Simulation summary

Al [Fm-3m, cubic], atomic N_ads on the (111) face, N in a mid-terrace fcc site on unreconstructed vicinal (332), coordinated to 3 terrace Al, close-packed B-type steps (triangular microfacet), terrace width 13.1 Å, one N per 8.5 Å of step; PBEsol; perpendicular distance d_⊥ above the bulk-terminated terrace: 0.84 Å; shortest nitrogen-aluminum distance: 1.84 Å